{"compound": "cubic PbTiO3", "space_group": "Pm-3m", "method": "LDA+SOC", "calculated bandgap [eV]": 1.6}